Calculated properties

1. gas-phase silylation Ru(C2H5)Cp(CO)2 + SiH4 → Ru(C2H5)(SiH3)(CO)2 + CpH: ωB97X-D3(BJ) Ru-C distance (reacting bond in the first reactant) 2.25 Å, Ru-C Mayer bond order (reacting bond in the first reactant) 1.82, Hirshfeld charge on the Ru in the first reactant 0.33 e, H-Si distance (reacting bond in the second reactant) 1.48 Å, H-Si Mayer bond order (reacting bond in the second reactant) 0.96
2. transition state of the gas-phase protolysis Ru(C2H5)Cp(CO)2 + HCl → RuCpCl(CO)2 + C2H6, singlet channel, step 1 out of 2: ωB97X-D3(BJ) Ru-C distance (bond that the reaction breaks) 2.32 Å, Ru-C Mayer bond order (bond that the reaction breaks) 0.58, H-Cl distance (bond that the reaction breaks) 1.76 Å, H-Cl Mayer bond order (bond that the reaction breaks) 0.44, Ru-Cl distance (bond that the reaction forms) 3.36 Å, Ru-Cl Mayer bond order (bond that the reaction forms) 0.11
3. product complex of the gas-phase reaction RuCp2 + SiH(NH2)3 → RuHCp + Si(NH2)3(cyclo[CHCHCHCHCH]), singlet; second reactant: a molecular model of a hydride on nitride; surface modeled: silicon nitride: ωB97X-D3(BJ) Ru-C distance (bond that the reaction breaks) 2.12 Å, Ru-C Mayer bond order (bond that the reaction breaks) 2.45, Si-H distance (bond that the reaction breaks) 2.59 Å, Si-H Mayer bond order (bond that the reaction breaks) 0.00, Ru-H distance (bond that the reaction forms) 1.57 Å, Ru-H Mayer bond order (bond that the reaction forms) 0.77
4. transition state of the gas-phase reaction Ru(C2H5)Cp(CO)2 + B(OH)(OSiH3)2 → Ru(OB(OSiH3)2)Cp(CO)2 + C2H6, singlet path, step 1 of 2; second reactant: a molecular model of boron's hydroxyl; surface modeled: silica: ωB97X-D3(BJ) Ru-C distance (bond that the reaction breaks) 2.38 Å, Ru-C Mayer bond order (bond that the reaction breaks) 0.50, H-O distance (bond that the reaction breaks) 1.58 Å, H-O Mayer bond order (bond that the reaction breaks) 0.16, Ru-O distance (bond that the reaction forms) 3.00 Å, Ru-O Mayer bond order (bond that the reaction forms) 0.02
5. transition state of the gas-phase ligand exchange Ru(C2H5)Cp(CO)2 + AlH(CH3)2 → RuHCp(CO)2 + Al(C2H5)(CH3)2, reaction path with 2S+1 = 1: ωB97X-D3(BJ) Ru-C distance (breaking bond) 2.81 Å, Ru-C Mayer bond order (breaking bond) 0.25, Al-H distance (breaking bond) 1.65 Å, Al-H Mayer bond order (breaking bond) 0.58, Ru-H distance (forming bond) 2.28 Å, Ru-H Mayer bond order (forming bond) 0.28
6. reactant complex of the gas-phase protolysis Ru(EtCp)2 + HCOOH → Ru(EtCp)(HCOO) + EtCpH, singlet; EtCpH: 1-ethylcyclopentadiene: ωB97X-D3(BJ) Ru-C distance (bond that the reaction breaks) 2.16 Å, Ru-C Mayer bond order (bond that the reaction breaks) 2.44, H-O distance (bond that the reaction breaks) 0.99 Å, H-O Mayer bond order (bond that the reaction breaks) 0.87, Ru-O distance (bond that the reaction forms) 3.55 Å, Ru-O Mayer bond order (bond that the reaction forms) 0.00
7. the reactant complex of the gas-phase ligand exchange RuCp2 + AlCl3 → RuCpCl + AlCpCl2, singlet: ωB97X-D3(BJ) Ru-C distance (bond that the reaction breaks) 2.15 Å, Ru-C Mayer bond order (bond that the reaction breaks) 2.28, Al-Cl distance (bond that the reaction breaks) 2.10 Å, Al-Cl Mayer bond order (bond that the reaction breaks) 1.17, Ru-Cl distance (bond that the reaction forms) 5.04 Å, Ru-Cl Mayer bond order (bond that the reaction forms) 0.00
8. gas-phase reaction RuCp2 + Si(CH3)(OSiH3)3 → Ru(CH3)Cp + Si(OSiH3)3(cyclo[CHCHCHCHCH]), second reactant: a molecular model of a methyl; surface modeled: a low-k organosilicate: ωB97X-D3(BJ) Ru-C distance (reacting bond in the first reactant) 2.17 Å, Ru-C Mayer bond order (reacting bond in the first reactant) 2.44, Hirshfeld charge on the Ru in the first reactant 0.30 e, Si-C distance (reacting bond in the second reactant) 1.84 Å, Si-C Mayer bond order (reacting bond in the second reactant) 1.22, Hirshfeld charge on the Si at the reaction site in the second reactant 0.57 e
9. product complex of the gas-phase silylation Ru(EtCp)(dmpd) + SiH4 → Ru(EtCp)(SiH3) + Hdmpd, singlet; Hdmpd: 2,4-dimethyl-1,3-pentadiene, dmpd: 2,4-dimethylpentadienyl: ωB97X-D3(BJ) Ru-C distance (bond that the reaction breaks) 2.11 Å, Ru-C Mayer bond order (bond that the reaction breaks) 2.37, H-Si distance (bond that the reaction breaks) 2.81 Å, H-Si Mayer bond order (bond that the reaction breaks) 0.00, Ru-Si distance (bond that the reaction forms) 2.35 Å, Ru-Si Mayer bond order (bond that the reaction forms) 0.82
10. gaseous Ru(C2H4), name: (ethylene)ruthenium: ωB97X-D3(BJ) Ru-C distance (center to ligand) 2.046 Å
11. transition state of the gas-phase reaction Ru(C2H5)Cp(CO)2 + Si(OH)4 → Ru(OSi(OH)3)(C2H5)(CO)2 + CpH, singlet path; second reactant: a molecular model of a silanol, in a model with no Si-H; surface modeled: silica: ωB97X-D3(BJ) (remark: another of the model's groups binds in the highest saddle, which may lie too low) Ru-C distance (breaking bond) 2.57 Å, Ru-C Mayer bond order (breaking bond) 0.59, H-O distance (breaking bond) 1.23 Å, H-O Mayer bond order (breaking bond) 0.39, Ru-O distance (forming bond) 2.15 Å, Ru-O Mayer bond order (forming bond) 0.35
12. gas-phase ligand exchange Ru(CH3)Cp(CO)2 + SiH2Cl2 → RuCpCl(CO)2 + SiH2ClCH3: ωB97X-D3(BJ) Ru-C distance (reacting bond in the first reactant) 2.12 Å, Ru-C Mayer bond order (reacting bond in the first reactant) 0.94, Hirshfeld charge on the Ru in the first reactant 0.33 e, Si-Cl distance (reacting bond in the second reactant) 2.04 Å, Si-Cl Mayer bond order (reacting bond in the second reactant) 1.18, Hirshfeld charge on the Si in the second reactant 0.35 e
13. gas-phase reaction Ru(EtCp)(dmpd) + Si(OH)4 → Ru(OSi(OH)3)(dmpd) + EtCpH, second reactant: a molecular model of a silanol, in a model with no Si-H; surface modeled: silica; EtCpH: 1-ethylcyclopentadiene, dmpd: 2,4-dimethylpentadienyl: ωB97X-D3(BJ) Ru-C distance (reacting bond in the first reactant) 2.18 Å, Ru-C Mayer bond order (reacting bond in the first reactant) 2.23, Hirshfeld charge on the Ru in the first reactant 0.34 e, H-O distance (reacting bond in the second reactant) 0.96 Å, H-O Mayer bond order (reacting bond in the second reactant) 0.94
14. gaseous Ru(hfac)2(CO)2, hfac: hexafluoroacetylacetonate: PBE0-D3(BJ) Ru-C distance (centre to ligand) 1.873 Å, shortest Ru-O distance (centre to ligand) 2.042 Å, longest Ru-O distance (centre to ligand) 2.065 Å, intrinsic atomic orbital charge on the central Ru 0.90 e, Bader charge on the central Ru 1.38 e
15. reactant complex of the gas-phase reaction Ru(EtCp)(dmpd) + Si(OH)4 → Ru(OSi(OH)3)(dmpd) + EtCpH, singlet; second reactant: a molecular model of a silanol, in a model with no Si-H; surface modeled: silica; EtCpH: 1-ethylcyclopentadiene, dmpd: 2,4-dimethylpentadienyl: ωB97X-D3(BJ) Ru-C distance (bond that the reaction breaks) 2.17 Å, Ru-C Mayer bond order (bond that the reaction breaks) 2.27, H-O distance (bond that the reaction breaks) 0.98 Å, H-O Mayer bond order (bond that the reaction breaks) 0.86, Ru-O distance (bond that the reaction forms) 3.53 Å, Ru-O Mayer bond order (bond that the reaction forms) 0.00
16. the reactant complex of the gas-phase reaction Ru(cyclo[CHCHCHCHN])(EtCp) + Si(OH)4 → Ru(cyclo[CHCHCHCHN])(OSi(OH)3) + EtCpH, singlet; second reactant: a molecular model of a silanol, in a model with no Si-H; surface modeled: silica; EtCpH: 1-ethylcyclopentadiene: ωB97X-D3(BJ) Ru-C distance (bond that the reaction breaks) 2.15 Å, Ru-C Mayer bond order (bond that the reaction breaks) 2.57, H-O distance (bond that the reaction breaks) 0.97 Å, H-O Mayer bond order (bond that the reaction breaks) 0.90, Ru-O distance (bond that the reaction forms) 3.66 Å, Ru-O Mayer bond order (bond that the reaction forms) 0.00
17. intermediate of the gas-phase reaction RuCp2 + Si(OH)3(Si(OH)3) → Ru(Si(OH)3)Cp + Si(OH)3(cyclo[CHCHCHCHCH]), singlet, whose only reacting bonds are the old Ru-C and the new Ru-Si; second reactant: a molecular model of an oxygen vacancy, which is an Si-Si bond; surface modeled: silica: ωB97X-D3(BJ) Ru-C distance (bond that the reaction breaks) 2.18 Å, Ru-C Mayer bond order (bond that the reaction breaks) 2.31, Si-Si distance (bond that the reaction breaks) 2.99 Å, Si-Si Mayer bond order (bond that the reaction breaks) 0.12, Ru-Si distance (bond that the reaction forms) 2.33 Å, Ru-Si Mayer bond order (bond that the reaction forms) 0.87
18. transition state of the gas-phase silylation Ru(C2H5)Cp(CO)2 + Si2H6 → Ru(SiH3)Cp(CO)2 + SiH3CH2CH3, reaction path with 2S+1 = 1: ωB97X-D3(BJ) Ru-C distance (breaking bond) 2.26 Å, Ru-C Mayer bond order (breaking bond) 0.56, Si-Si distance (breaking bond) 2.69 Å, Si-Si Mayer bond order (breaking bond) 0.38, Ru-Si distance (forming bond) 2.45 Å, Ru-Si Mayer bond order (forming bond) 0.67
19. intermediate of the gas-phase ligand exchange Ru(CH3)Cp(CO)2 + AlH3 → RuH(CH3)(CO)2 + AlH2Cp, singlet, both breaking and forming bonds present: ωB97X-D3(BJ) Ru-C distance (bond that the reaction breaks) 2.55 Å, Ru-C Mayer bond order (bond that the reaction breaks) 0.51, Al-H distance (bond that the reaction breaks) 1.78 Å, Al-H Mayer bond order (bond that the reaction breaks) 0.48, Ru-H distance (bond that the reaction forms) 1.74 Å, Ru-H Mayer bond order (bond that the reaction forms) 0.44
20. gaseous Ru(CO)3(tBu-dad), name: tricarbonyl(1,4-di-tert-butyl-1,4-diazabutadiene)ruthenium: ωB97X-D3(BJ) Ru-C distance (center to ligand) 1.895 Å, Ru-N distance (center to ligand) 2.075 Å, smallest C-Ru-C angle 84 degrees, largest C-Ru-C angle 97 degrees, smallest C-Ru-N angle 95 degrees, largest C-Ru-N angle 161 degrees
21. gas-phase ligand exchange Ru(EtCp)2 + Al(CH3)3 → Ru(EtCp)(CH3) + Al(EtCp)(CH3)2: ωB97X-D3(BJ) Ru-C distance (new bond in the first product) 2.06 Å, Ru-C Mayer bond order (new bond in the first product) 0.93, Hirshfeld charge on the Ru in the first product 0.36 e, Al-C distance (new bond in the second product) 2.25 Å, Al-C Mayer bond order (new bond in the second product) 1.87, Hirshfeld charge on the Al in the second product 0.48 e